Calculations on RbBa3BiZn2Ge3O14 [P21] with DFT (r2SCAN) yield a bulk modulus B_0 of 67 GPa.